Computed values

| compound | symmetry | theory | density [g/cm³] | mean distance to the nearest neighbour [Å] | lattice constant a [Å] | lattice constant c [Å] | mean distance from the Hg site to its 4 nearest neighbours [Å] |
|---|---|---|---|---|---|---|---|
| Hg3SeTe2 | P63mc | DFT-r2SCAN | 7.721 | 2.762 | 4.555 | 22.40 | 2.795 |